DFT results

Compound  Space group  System  Functional  Median phonon mean free path for heat conduction [nm]  Median velocity of the phonons responsible for heat conduction [km/s]  Median τ of heat-carrying phonons [ps]
Ba2(BO3)Br  P-3m1  at 300 K  r2SCAN  24  1.9  10
orthorhombic LaCrOS2  #62  T = 600 K  r2SCAN  17  2.7  6.0
monoclinic NiMn4O8  #12  T = 300 K  r2SCAN+U  42  4.1  10
monoclinic K3Gd(PO4)2  #11  T = 300 K  r2SCAN  8.5  2.6  3.0
orthorhombic CaAlSiO4(OH)  #19  T = 600 K  r2SCAN  15  4.7  2.8
Cu4TiTe4  I-42m  at 300 K  r2SCAN  82  1.9  43
orthorhombic HfGeS4  #36  T = 300 K  r2SCAN+rVV10  59  2.3  24
cubic Pr3Au3Bi4  #220  T = 300 K  r2SCAN+rVV10  56  1.7  30